DFT results

Q: What does rev-vdW-DF2 give for ScZn12 (No. 12)?
A: The electronic density of states near the Fermi level (within about 0.4 eV) is 0.236 states/eV per atom.

Q: What does r2SCAN give for Sb(Si) in Si2Sr (No. 164) (1-in-18 replacement)?
A: The electronic density of states near the Fermi level (within about 0.4 eV) is 0.219 states/eV per atom.

Task: estimate the r2SCAN result for Si substituting for Al (next to 3 Ni) in NiCuAl4 (P3m1) (1 in 16).
Answer: electronic density of states near the Fermi level (within about 0.4 eV) 0.344 states/eV per atom

Task: estimate the LDA result for Pd3Zn (P63/mmc) (remark: doubtful).
Answer: electronic density of states near the Fermi level (within about 0.4 eV) 0.834 states/eV per atom

Q: What does PBEsol give for HfTi (Cm)?
A: The electronic density of states near the Fermi level (within about 0.4 eV) is 1.144 states/eV per atom.

Task: estimate the LDA result for B1 InN.
Answer: electronic density of states near the Fermi level (within about 0.4 eV) 0.035 states/eV per atom

Q: What does r2SCAN give for delta′-NNb?
A: The electronic density of states near the Fermi level (within about 0.4 eV) is 0.178 states/eV per atom.

Task: estimate the r2SCAN result for Ba2MgInSi2 (Pmm2).
Answer: electronic density of states near the Fermi level (within about 0.4 eV) 0.423 states/eV per atom

Q: What does PW91 give for a neutral Pt vacancy (site 2 of 2) in Pt2Ni2GeSi3 (Pm) (32-atom cell)?
A: The electronic density of states near the Fermi level (within about 0.4 eV) is 0.282 states/eV per atom.

Q: What does PBE give for Zn substituting for Al (next to 10 Al and 2 Nb) in NbAl5 (C2/c) (1 in 30)?
A: The electronic density of states near the Fermi level (within about 0.4 eV) is 0.330 states/eV per atom.

Q: What does BLYP give for Cr3V (No. 225)?
A: The electronic density of states near the Fermi level (within about 0.4 eV) is 0.681 states/eV per atom.

Q: What does PBEsol give for B(C) in C3Hf4N (No. 221) (1-in-12 replacement) (remark: doubtful: the k-mesh, or the interpolation on it, may be too coarse)?
A: The electronic density of states near the Fermi level (within about 0.4 eV) is 0.193 states/eV per atom.

Q: What does RPBE give for Si(As) in AsAuCu2S4 (No. 111) (1-in-4 replacement) (remark: doubtful)?
A: The electronic density of states near the Fermi level (within about 0.4 eV) is 0.430 states/eV per atom.

Task: estimate the r2SCAN result for In(Y)⁰ in In3N4Y (No. 221) (supercell size: 32 atoms).
Answer: electronic density of states near the Fermi level (within about 0.4 eV) 0.015 states/eV per atom

Task: estimate the r2SCAN result for As(N) (next to 6 Ta) in N2TaW (No. 25) (1-in-12 replacement).
Answer: electronic density of states near the Fermi level (within about 0.4 eV) 0.362 states/eV per atom

Task: estimate the MS2 result for CaZn5 (P6/mmm) (remark: doubtful).
Answer: electronic density of states near the Fermi level (within about 0.4 eV) 0.330 states/eV per atom